DFT results

Task: estimate the vdW-DF2 result for Zr2TiN2O (space group I4/mmm).
Answer: DOS near E_F (about ±0.2 eV) 0.521 states/eV per atom

Q: What does PBEsol give for Y2MnCoO6 (space group P-6m2) (+1% biaxial strain in the (11-20) plane) (remark: not the ground state)?
A: The DOS near E_F (about ±0.2 eV) is 0.430 states/eV per atom, the spin polarisation near the Fermi level is -69.88 %, the largest local magnetic moment (spin contribution) is 3.023 Bohr magnetons, the strain energy per atom is 1.942 meV per atom and the half-trace of the in-plane stress tensor (compression negative) is 2.581 GPa.